formula; case; theory; remark; O vacancy filling energy relative to ½Cl2 (q = 0 empty, q = +1 filled, EF at the CBM, negative if exothermic) [eV]; O vacancy filling energy relative to ½Cl2 (q = +2 empty, q = +1 filled, EF at the CBM, negative if exothermic) [eV]
Cl_O defect in melt-quenched amorphous InGaZnO4 (quench rate: 3 K/ps); at an O site originally bonded to Ga at 1.85 Å, Zn at 1.96 Å, In at 2.16 Å, In at 2.38 Å; HISS; "a learned potential made the glass; not checked against measurements; one site in one model"; -0.59; -2.85